ωB97M-V//ωB97X-D3(BJ) predicts that gaseous CH2CH2CHO (remark: not checked against measurements) has an adiabatic EA of 0.62 eV. PBE0-D3(BJ)//ωB97X-D3(BJ) predicts that the gas-phase electron-impact dissociative ionization e + GaCl3(C2H4) → GaCl2(C2H4)⁺ + Cl + 2e (remark: not checked against measurements) has a 0 K thermochemical threshold energy of 11.19 eV. RPBE on rescaled r2SCAN geometries gives an unsupported nanowire of diameter 1.55 nm with its axis along [100], made of Ag (Fm-3m) (45 atoms/cell) (remark: not checked against measurements) a formation energy per atom relative to the parent bulk crystal at 0 K of 0.198 eV atom⁻¹ and an excess energy per unit nominal surface area at 0 K of 0.68 J/m2. DFT (r2SCAN) gives Au substituting for Si at the Σ19 (331)[1-10] symmetric tilt grain boundary in diamond-cubic Si (substituting for Si 3.8 Å from the boundary plane, charge 0, one solute atom per 0.97 nm²) (remark: not checked against measurements) a segregation energy ΔE_seg from a bulk Si substitutional site (negative if bound) of -0.12 eV. ωB97M-V//ωB97X-D3(BJ) predicts that the gas-phase dissociative electron attachment e⁻ + SnCl3(SMe) → SnCl2(SMe)⁻ + Cl (remark: not checked against measurements) has a 0 K thermochemical threshold energy of -0.04 eV. HSE06 on r2SCAN geometries predicts that a Zn atom (bonded to 4 O at 1.89 to 2.05 Å) in amorphous indium gallium zinc oxide with an atomic ratio of In:Ga:Zn = 2:1:1 (quenched structure 3, no defects) (remark: such values missed their lab check; a learned potential made the glass) has an electric quadrupole interaction constant C_Q(⁶⁷Zn) of -12.0 MHz. ωB97M(2)//PBE0-D3(BJ) predicts that the gas-phase reaction Te(SH)2 → Te(SH) + SH (remark: not checked against measurements) has a DH_298 (bond dissociation enthalpy) of 218.9 kJ mol⁻¹. PBEsol at r2SCAN's lattice gives P on Si's site next to a vacancy of O in alpha-quartz SiO2 (P3221) (charge -1, C1 symmetry, local vibrational mode: the 2nd highest of 2, mostly of atoms other than the defect's P, in a phonon gap) (remark: its lab check passed, but had no case like this; may lie within the host's longitudinal optical band) a harmonic vibrational frequency of 891 1/cm. r2SCAN+rVV10 predicts that one H2 molecule in amorphous SiOₓ with x = 1.5 (modelled as Si44O66) (at one cell's bottleneck, in a ring of 8 Si and 7 O atoms, centred 1.86 Å from the nearest atom of the undisturbed glass, closest contact H to O 2.23 Å, at the transition state) (remark: the glass is a bond-switching model) has a molecular Bader charge of 0.00 e, an intramolecular bond length of 0.738 Å, a largest single-atom displacement of the glass network of 0.53 Å and a host strain energy of 0.34 eV. rev-vdW-DF2 predicts that CH3CHCH2 adsorbed on the Ru (10-15) facet has a shortest adsorbate-to-substrate C–Ru bond distance of 2.14 Å, a longest intra-adsorbate C-H bond length of 1.13 Å and a r_max(C–C), adsorbate-internal bonds of 1.51 Å. r2SCAN with semicore states predicts that an O atom (bonded to 3 In at 2.07 to 2.08 Å) in low-density a-InGaZnO4 (ρ = 4.75 g/cm³) (quenched structure 5, no defects) (remark: such values missed their lab check; a learned potential made the glass) has a ¹⁷O NMR quadrupolar coupling parameter C_Q of 3.61 MHz. r2SCAN+rVV10 predicts that a freestanding anatase (I41/amd) TiO2 (112) slab with 6 cation layers (pristine surfaces, ε_biaxial = -2%) (remark: not checked against measurements) has an effective coordination number (ECN) in cation layer 1 from the surface, top and bottom averaged of 4.2, an effective coordination number (ECN) in cation layer 2 from the surface, top and bottom averaged of 5.9 and an effective coordination number (ECN) in cation layer 3 from the surface, top and bottom averaged of 6.0. r2SCAN+rVV10 gives one Co atom on substrate-free graphene with a complex of one C vacancy and 3 N substitutionals on its rim sites (remark: not checked against measurements; leaving the opening costs more) a through-plane migration barrier across the sheet from the landing site of 1.64 eV. r2SCAN ΔSCF on r2SCAN+rVV10 geometries gives a surface Al atom (bonded to 5 O; 1.4 Å below the surface's top heavy atom) of Al2O3 (amorphous, 7.2 surface OH per nm²) (remark: one small patch, and a learned potential made the glass; the surface is metastable, as it has a lower form; its calibration, in a metal, may not carry over) an Al 2p3/2 binding energy (referenced to the vacuum level, calibrated to one measured line) of 79.40 eV. DFT (r2SCAN) gives InP (F-43m) (fully relaxed (110)[001] shear deformation) a shortest In–P bond length at peak stress among bonds present in the unstrained crystal of 2.52 Å and a length of the longest original In–P bond at the stress maximum of 2.72 Å. r2SCAN+rVV10//rev-vdW-DF2 gives the reaction Ir(C2H4)2(acac)(g) + AlH3(N(CH3)3)(g) → Ir(s) + AlH2(acac)(g) + N(CH3)3(g) + 2 C2H4(g) + 1/2 H2(g) (acac: acetylacetonate) (remark: this method missed its lab check, putting depositions too far uphill) a ZPE-uncorrected reaction energy (electronic energies only) of -1.44 eV, a reaction Gibbs energy at 200 °C with all gaseous species at partial pressures of 1 bar of -3.43 eV, a reaction Gibbs energy at 300 °C with all gaseous species at partial pressures of 1 bar of -3.81 eV and a reaction Gibbs energy at 400 °C with all gaseous species at partial pressures of 1 bar of -4.18 eV.